Ca–BeSe–Si(110) junction with 3 atomic planes of BeSe | PBE | energy barrier for electrons 0.453 eV | log10 of the mid-gap state density 13.18 per eV and cm² | work of separation W$_{sep}$ 1.36 J/m²
type-A NiSi$_2$/Si interface with Pd first and a doping concentration of 2.5 × 10²⁰ cm⁻³ | r2SCAN | energy barrier for electrons 0.331 eV | depth of the Fermi energy within the bands of the slab itself 0.00 eV | common logarithm of the n-contact specific contact resistance -8.98 Ω cm² | log₁₀ of the contact resistivity for p-type doping -8.52 Ω cm²
Y3Si5 on Si, doped to 2.05 × 10²⁰ cm⁻³ | PBE | energy barrier for electrons 0.0499 eV | work of separation W$_{sep}$ 2.64 J/m² | depth of the Fermi energy within the bands of the slab itself 0.00 eV | common logarithm of the n-contact specific contact resistance -9.22 Ω cm²
(110)-oriented GaP covered with 1-plane Si, then H, then Zn | r2SCAN | energy barrier for electrons 1.07 eV
La contact to InP(110) with 2 monolayers of interfacial MgS | LDA | energy barrier for electrons 1.22 eV
Ca on 3-plane MgS on GaP(110) | r2SCAN | energy barrier for electrons 1.17 eV
Ti contact to GaP(110) with 3 monolayers of interfacial ZnS | r2SCAN | energy barrier for electrons 1.35 eV
Ag contact to GaAs(110) with 2 monolayers of interfacial MgSe | PBE | energy barrier for electrons 1.33 eV | log10 of the mid-gap state density 13.13 per eV and cm² | work of separation W$_{sep}$ 0.981 J/m²